Task: estimate the r2SCAN+rVV10 result for O vacancy in the vicinity of the a-SiO₂/a-Al₂O₃ interface (0.9 Å into the amorphous SiO2 from interface 1, total charge 0, reaction: Si-Si + a free H atom → Si• + H-Si, or a bridge of H) (remark: one path at one site in one model; not checked against measurements).
Answer: energy of the transition state relative to the neutral site alone and a free H atom -0.14 eV and final-state energy referenced to the neutral site and a free hydrogen atom -0.52 eV